Ga on Ge's site next to N on Ge's site in diamond-cubic Ge [Fd-3m] (at the measured lattice, charge -1, spin 1/2, about C3v symmetry) was studied in PBEsol on HSE06 geometries (remark: the cell is far too small for this state; sensitive to the k-mesh), where its net unpaired spin on all gallium atoms combined equals 0.02 electrons, its net unpaired spin on all germanium atoms combined equals 0.93 electrons and its net unpaired spin on all nitrogen atoms combined equals 0.05 electrons.